1. cubic AlRu [Pm-3m, #221], under uniaxial strain perpendicular to (111), in-plane lattice parameters fixed: r2SCAN meta-GGA (remark: run without spin, though a magnetic state lies lower at the highest stress; past the first instability in r2SCAN) interatomic distance of the most elongated Ru-Al neighbor pair at 36% strain in tension 3.511 Å, interatomic distance of the most elongated Ru-Al neighbor pair at 39% strain in tension 3.588 Å, interatomic distance of the most elongated Ru-Al neighbor pair at 42% strain in tension 3.666 Å